Computed values

Task: estimate the PBEsol result for Mo₈NbTa (Cmmm) (remark: doubtful: it relaxed to a cell whose proportions differ from the given one's by over 8%).
Answer: incompressibility 265 GPa

Task: estimate the PET-OMAD-S (machine-learned potential) result for GaBN2 (Cm).
Answer: incompressibility 251 GPa

Q: What does SevenNet-l3i5 (machine-learned potential) give for SnCSi (Imm2)?
A: The incompressibility is 104 GPa.

Task: estimate the PBEsol result for In₃PAs₂ (P6₃mc).
Answer: incompressibility 58 GPa